Computed values

* aluminium nitride (AlN), boron-for-aluminum substitution complexed with a zirconium-for-aluminum substitution, charge -1, spin 1, about Cs symmetry, nucleus: Zr with 5 N at 2.13 to 2.60 Å, part of the defect and with the most spin: hybrid DFT (HSE06) (remark: hardly checked against measurements for such a metal; sensitive to the k-mesh; much of the isotropic part may be the PAW potential's error; the isotropic part is numerically unsure by about 3 MHz; the orbital term is left out, and may be large; the isotropic part lacks core polarization) smallest-magnitude principal value of the ⁹¹Zr hyperfine tensor 4.13 MHz, ⁹¹Zr principal hyperfine coupling constant of intermediate magnitude -7.37 MHz, largest-magnitude principal value of the ⁹¹Zr hyperfine tensor 17.2 MHz